Calculated properties

Calculations on Rb<sub>2</sub>Na<sub>2</sub>Cd<sub>2</sub>TeSe<sub>3</sub> (Pm) with LDA (remark: doubtful: it includes the strain energy of another functional's geometry) yield a ΔH<sub>f</sub> of -0.89 eV/atom.